Simulation summary

Within WC, Mg3SSe2 (Immm) (remark: doubtful) is found to have a direction-averaged hole mass m_h (harmonic mean) of 0.721 m_0.
BaO6Sn4Sr (Amm2) was studied in rSCAN, where its direction-averaged hole mass m_h (harmonic mean) equals 0.310 m_0.
Within TASK, AlBiO3 (C2/m) (biaxial ε_∥ = +2%, (001) plane) (remark: doubtful) is found to have a direction-averaged hole mass m_h (harmonic mean) of 2.544 m_0.
As5B6Sb (Cm) was studied in r²SCAN, where its direction-averaged hole mass m_h (harmonic mean) equals 0.228 m_0.
Within r²SCAN+D3(BJ), CH3F (P21/c) (remark: doubtful) is found to have a direction-averaged hole mass m_h (harmonic mean) of 3.174 m_0.
Within vdW-DF, Cl2GaI2Y (P-1) (biaxial ε_∥ = -2%, (001) plane) is found to have a direction-averaged hole mass m_h (harmonic mean) of 0.717 m_0.
Bi2GeO5 (Cmc2_1) (biaxial ε_∥ = +2%, (100) plane) was studied in PBEsol, where its direction-averaged hole mass m_h (harmonic mean) equals 1.476 m_0, its strain energy equals 3.334 meV atom⁻¹ and its mean biaxial stress (tension positive) equals 2.029 GPa.
F2O9Pb2Ti4 (C2/m) was studied in optB88-vdW, where its direction-averaged hole mass m_h (harmonic mean) equals 2.147 m_0.
O2Si (P2_1/c) was studied in PBEsol (remark: doubtful), where its direction-averaged hole mass m_h (harmonic mean) equals 2.809 m_0.
CsAuC2 (P42/mmc) was studied in WC, where its direction-averaged hole mass m_h (harmonic mean) equals 0.794 m_0.
Within r²SCAN, AgBa4O6Y (Cmcm) (under 20 GPa) is found to have a direction-averaged hole mass m_h (harmonic mean) of 0.651 m_0.
Within PBEsol, CdMgS6Zn4 (Cm) is found to have a direction-averaged hole mass m_h (harmonic mean) of 0.465 m_0.
Within rev-vdW-DF2, HgO (P3221) (+2% uniaxial strain along [11-20]) (remark: doubtful) is found to have a direction-averaged hole mass m_h (harmonic mean) of 1.625 m_0.
IrLi4O4 (I4/m) was studied in PBEsol (remark: not the ground state; doubtful), where its direction-averaged hole mass m_h (harmonic mean) equals 6.153 m_0.
Within PBEsol, NbO6PbTa (P-1) (P-1 ordering, 67% unlike pairs) (remark: doubtful: it relaxed to a cell whose proportions differ from the given one's by over 8%) is found to have a direction-averaged hole mass m_h (harmonic mean) of 0.716 m_0 and an energy difference ΔE with respect to the Cm ordered configuration of 1.121 meV atom⁻¹.
CMgN2 (R-3m) (-2% axial strain in the [0001] direction) was studied in PBEsol, where its direction-averaged hole mass m_h (harmonic mean) equals 1.164 m_0, its strain energy equals 4.638 meV atom⁻¹ and its uniaxial tensile stress (negative in compression) equals -6.752 GPa.